First-principles data

[RPBE on rescaled PBEsol geometries] iridium (space group Fm-3m), manganese impurity atom on the (111) facet, stepped (332) slab, no reconstruction, step type: B (close-packed, triangular microfacet), terrace width: 12.5 Å, coverage: 1 Mn per 8.1 Å of step, adatom site: terrace hcp: μ(Mn) = 3.9 μB
[optB86b-vdW on r²SCAN geometries] niobium carbide (space group Fm-3m), substitutional manganese impurity at the niobium site (Mn_Nb): μ(Mn) = 2.55 μB